With LDA, we obtain for W4TaN5 (P-6m2) an electronic DOS in a window of about ±0.2 eV centered on the Fermi energy of 0.414 states/eV per atom. With PBEsol, we obtain for AlInPdBa (No. 160) (remark: without LO-TO splitting) a maximum zone-center phonon frequency (no LO-TO splitting) of 270 cm⁻¹. Calculations on Tl12Mn (No. 204) with MGGAC yield an electronic DOS in a window of about ±0.4 eV centered on the Fermi energy of 0.485 states/eV per atom, a spin polarization near EF of -10.71 % and a largest local magnetic moment (spin contribution) of 4.315 Bohr magnetons. Calculations on HgGaAlSe4 (I-4) with PBEsol yield a harmonic average of the effective mass of holes over crystal directions of 0.291 m_e, an arithmetic mean of the Voigt and Reuss shear moduli of 20.10 GPa, a VRH Young's modulus of 50.91 GPa, an elastic tensor component C11 of 51.88 GPa, an elastic tensor component C12 of 23.29 GPa and an elastic tensor component C13 of 30.75 GPa.